Calculated properties

When a vacancy of Si in diamond cubic Si (space group Fd-3m) (in its lowest form at each charge) is calculated with DFT-HSE06 (remark: it may have changed its form), the defect level E(+2/+1) − Ev in the most stable orientation, uniaxially stressed along [110] to +1% strain is 0.019 eV.